compound  case  method  remark  energy relative to the polar form [meV per 5-atom cell]
Ga2Se3 analogue of monolayer α-In2Se3  at -1% biaxial strain, in a form with sixfold metals and the middle anion centred (AbCaB), on the polar form's lattice  r²SCAN  not checked against measurements  472.99
an α-In2Se3-type monolayer of In2S3  at -1% biaxial strain, in a form with sixfold metals and the middle anion moved along a lattice vector, on the polar form's lattice  PBEsol  not checked against measurements  -56.02